Crystal & System & Theory & Remark & Smallest activation energy for an elementary H jump between metal cations, charge state +1 [eV] & E_a,min of the single hop from H on metal to hydroxyl, q = +1 [eV] \\
\hline
an O vacancy holding one H in amorphous InGaZnO4 (cooled at 3 K/ps) & mean over sites & HSE06 & a learned potential made the glass; not checked against measurements; in r2SCAN it would probably ionise first at some sites & 1.73 & 1.35 \\